(001)-oriented Sr2Pd3Sb3 surface [Immm] by the study of adsorption in HSE06 (starting from r2SCAN's structures) → CO adsorption energy (HSE06) -0.37 eV
Sc6In2O [Fm-3m] by r2SCAN+rVV10 → maximum atomic magnetic moment μ_max 0.29 Bohr magnetons, magnetization 0.25 T, abs(P(E_F)) 73 %, energy of the lowest non-ferromagnetic order relative to the ferromagnetic state 15 meV per magnetic atom
K4OsO4 [C2/m] by r²SCAN → formation energy per atom -1.5 eV per atom
La2PTe [R-3m] by r²SCAN → ρ_calc 5.87 g cm⁻³, energy relative to the most stable decomposition products -18 meV atom⁻¹, crystal binding energy relative to isolated atoms 5.29 eV per atom, D(E_F) 0.45 per eV per atom